Calculated properties

Calculations on LaZnIn₂ in #12 with SOGGA yield an atomic volume of 24.0 Å³ per atom. Measurements on unstrained C (diamond, Fd-3m) find a smallest direct gap of 7.3 eV (298 K). With HSE12s, we obtain for cubic diamond (carbon) (under uniaxial strain of +2.4% in the [111] direction) a theoretical minimum direct band gap of 6.579 eV. With r2SCAN, we obtain for CuAl₅ in #12 a ρ(300 K) of 5.2 uOhm cm. With HSE06, we obtain for CsTlY₂Se₄ in #187 a theoretical minimum direct band gap of 3.071 eV and a harmonic average of the effective mass of holes over crystal directions of 0.665 m0. With HSE06, we obtain for NbCr3C4 in Pm-3m a N(E) within ~0.4 eV of E_F of 0.240 states/eV per atom, a DOS spin polarization near E_F of 75.93 %, a Voigt–Reuss–Hill shear modulus of 158.1 GPa, an isotropic Young's modulus in the Voigt–Reuss–Hill (VRH) scheme of 394.5 GPa, a highest phonon frequency at q = 0 for the cell used in the calculation of 656.8 cm^-1 and a largest on-site spin moment of 2.497 Bohr magnetons. Calculations on In₂Ga₃P₃S₃ in #25 with HSE06 (remark: doubtful: it includes the strain energy of another functional's geometry) yield a ΔH_f of -0.57 eV per atom. Experiment gives unstrained CdSe (hexagonal, P63mc) a band gap of 1.74 eV. With mBJ, we obtain for wurtzite cadmium(II) selenide (biaxial ε_∥ = +1%, (101̄0) plane) a theoretical band gap E_g of 1.89 eV. With PBEsol, we obtain for La₂CdCu in #123 an incompressibility of 54 GPa.